reaction of adsorbed HfF4 with adsorbed H to form adsorbed HfF3 and HF on the Si-terminated (210) surface of HfSi (lattice constants b < c < a); harmonic transition-state theory on rev-vdW-DF2 (remark: this method missed its lab check on barriers); 200 °C forward rate constant per site at unit coverages, log10(k/s⁻¹): -9.2; 300 °C forward rate constant per site at unit coverages, log10(k/s⁻¹): -5.0; 400 °C forward rate constant per site at unit coverages, log10(k/s⁻¹): -2.1; log₁₀(k_−1/s⁻¹), reverse step, per site with θ = 1 for each reacting adsorbate, T = 300 °C: 9.9
α-cristobalite SiO2(101) with 4.9 single silanols per nm², band of the Ga-O stretch of OH bonded to Ga (one mode per cell) at the reacting site after the step Ga-O-H* + HfCl4 → Ga-O-HfCl3* + HCl (earlier: GaMe3 binds at O-H and loses Me as CH4, then H2O replaces the grafted group's Me with OH, releasing CH4 (twice)), 1.6 nm² cell; PBEsol (remark: such values missed their lab check in r2SCAN+rVV10; another conformer than in r2SCAN+rVV10; the product may have lower forms; less sure, as it couples to atoms that were held); harmonic frequency: 649 cm-1
TS1 (MoO2(OH)-OMoO2OH + HF, Mo–O cleavage, MoO3 cluster model, aq.), 2 further explicit waters, etchant at 1 mol/L, a path on which the metal first binds the new group; at this point: Mo-F forms and H transfer; ωB97M-V/SMD//B3LYP-D4; Wiberg bond order (WBO) of the molybdenum–oxygen bond to the leaving group: 0.78; partial charge on the central Mo from IAO population analysis: 1.93 e; intrinsic atomic orbital (IAO) charge of the departing oxygen: -0.80 e; Wiberg bond index of the forming Mo–F bond: 0.06
4H-CSi in No. 186, aluminum–chlorine complex (Al_{Si}–Cl_{C}), 4H polytype, charge -1, spin 1/2, on the hexagonal site of C and the quasi-cubic site of Si, about C1 symmetry, nucleus: Al with 3 C at 1.92 to 1.93 Å and 1 Cl at 2.25 Å, part of the defect, 3.8 Å from the atom with the most spin; PBEsol on HSE06 geometries (remark: the isotropic part lacks core polarization); ²⁷Al Fermi contact coupling A_iso: -0.06 MHz; b(²⁷Al) = (A_∥ − A_iso)/2: 0.15 MHz